Formula & Theory & Remark & Result \\
\hline
amorphous Ge23In11Te39Se27 & r²SCAN with HSE06's shift & a learned potential made the glass; this method failed a lab check: Tauc gap, between like materials & calculated optical gap E$_{opt}$ from Tauc extrapolation 0.843 eV \\
glassy lead barium bismuth tellurium oxide (Pb$_{0.5}$Ba$_{0.2}$Bi$_{0.1}$Te$_{0.2}$O$_{1.25}$) & r²SCAN with HSE06's shift & a learned potential made the glass & calculated optical gap E$_{opt}$ from Tauc extrapolation 2.91 eV; real part of the refractive index at 633 nm 2.191 \\